DFT results

According to PBEsol, the (100) face of intermetallic MnNiCu<sub>2</sub> (I-4m2) (film thickness 3.6 Å) has a DOS near E<sub>F</sub> (about ±0.2 eV) of 0.636 states/eV per atom and a maximum site-projected spin moment of 3.852 μB.

At the PBEsol level, the (110) face of intermetallic RuRh<sub>2</sub>NiAl<sub>4</sub> (P4mm) (film thickness 8.4 Å) shows a DOS near E<sub>F</sub> (about ±0.2 eV) of 0.459 states/eV per atom.

At the PBEsol level, the (111) face of delta-Cr (film thickness 6.8 Å) shows a DOS near E<sub>F</sub> (about ±0.2 eV) of 1.269 states/eV per atom.

According to r2SCAN+rVV10, intermetallic ScZr<sub>5</sub>Ru<sub>4</sub> (P4/mmm) has a DOS near E<sub>F</sub> (about ±0.2 eV) of 0.761 states/eV per atom.

According to LDA, intermetallic MgSc<sub>2</sub>Fe (P4/mmm) has a DOS near E<sub>F</sub> (about ±0.2 eV) of 0.525 states/eV per atom.

According to v2-sregTM, the (101) face of intermetallic CaPt<sub>2</sub>GaSn (P4/nmm) (film thickness 7.9 Å) has a DOS near E<sub>F</sub> (about ±0.2 eV) of 0.505 states/eV per atom.

At the r2SCAN-L level, the (11-20) surface of BaSrF2 (R-3m) (8.8 Å film) shows a DOS near E<sub>F</sub> (about ±0.2 eV) of 0.338 states/eV per atom.

At the LDA level, the (11-20) face of intermetallic Au<sub>2</sub>AgZn (R-3m) (film thickness 7.2 Å) (remark: doubtful) shows a DOS near E<sub>F</sub> (about ±0.2 eV) of 0.318 states/eV per atom.

According to PBEsol, the (11-20) surface of Nb3WCN3 (P3m1) (4.4 Å film) has a DOS near E<sub>F</sub> (about ±0.2 eV) of 0.811 states/eV per atom.

At the PBEsol level, the (0001) face of Co (P6/mmm) (film thickness 4.0 Å) shows a DOS near E<sub>F</sub> (about ±0.2 eV) of 1.466 states/eV per atom, a near-E<sub>F</sub> spin polarization of -70.85 %, a maximum site-projected spin moment of 1.825 μB and an orbital moment m<sub>orb</sub> of the most strongly magnetic element of 0.071 μB.

At the HSE06 level, the (010) surface of NiSbO2 (C2221) (8.4 Å film) shows a DOS near E<sub>F</sub> (about ±0.2 eV) of 0.039 states/eV per atom, a near-E<sub>F</sub> spin polarization of -53.46 % and a maximum site-projected spin moment of 1.167 μB.

At the LDA level, NiSnSb (R-3m) shows a DOS near E<sub>F</sub> (about ±0.2 eV) of 0.501 states/eV per atom.

At the optPBE-vdW level, the (110) face of yttrium aluminum selenide (Y<sub>4</sub>AlSe<sub>2</sub>) (Cmcm) (film thickness 7.6 Å) shows a DOS near E<sub>F</sub> (about ±0.2 eV) of 0.811 states/eV per atom.

At the PBEsol level, the (010) surface of Zr2ZnAl (Amm2) (5.0 Å film) shows a DOS near E<sub>F</sub> (about ±0.2 eV) of 1.231 states/eV per atom.

According to r2SCAN+SOC, Ru2Pt3 (R-3m) has a DOS near E<sub>F</sub> (about ±0.2 eV) of 1.014 states/eV per atom.

According to vdW-DF-C09, the (001) facet of monoclinic Bi2 Ir1 (C2/m) (17.5 Å thick film) has a DOS near E<sub>F</sub> (about ±0.2 eV) of 0.545 states/eV per atom.

At the PBEsol level, a (110) film of RhPt4 (about 9 Å thick ({210} on the underlying cubic axes), with Co for the outermost Pt) shows a DOS near E<sub>F</sub> (about ±0.2 eV) of 1.856 states/eV per atom, a near-E<sub>F</sub> spin polarization of -24.77 % and a maximum site-projected spin moment of 2.100 μB.

At the HISS level, a (100) film of AgCu4Al2 (about 8 Å thick (on the ordered crystal's own axes), with Rh for the outermost Ag) shows a DOS near E<sub>F</sub> (about ±0.2 eV) of 0.299 states/eV per atom.

According to PBEsol, the (100) face of intermetallic AuSn (Pnma) (film thickness 8.7 Å) has a DOS near E<sub>F</sub> (about ±0.2 eV) of 0.440 states/eV per atom.

According to PBEsol, the (100) face of intermetallic CaMgCu (Pbcm) (film thickness 5.7 Å) has a DOS near E<sub>F</sub> (about ±0.2 eV) of 0.712 states/eV per atom.

At the HSE06 level, the (100) face of lanthanum manganese iron silicide (LaMnFeSi<sub>2</sub>) (I-4m2) (film thickness 7.9 Å) shows a DOS near E<sub>F</sub> (about ±0.2 eV) of 0.340 states/eV per atom, a near-E<sub>F</sub> spin polarization of 12.57 % and a maximum site-projected spin moment of 3.927 μB.

At the HSE06 level, the (110) face of ruthenium rhodium aluminum silicide (RuRhAlSi) (F-43m) (film thickness 6.2 Å) shows a DOS near E<sub>F</sub> (about ±0.2 eV) of 0.342 states/eV per atom.

At the BLYP level, barium zinc antimonide (BaZn<sub>2</sub>Sb<sub>2</sub>) (P4/nmm) (remark: doubtful) shows a DOS near E<sub>F</sub> (about ±0.2 eV) of 0.357 states/eV per atom.

According to r2SCAN, the (100) face of titanium nitride (Ti<sub>4</sub>N<sub>5</sub>) (I4/m) (film thickness 9.9 Å) has a DOS near E<sub>F</sub> (about ±0.2 eV) of 0.183 states/eV per atom.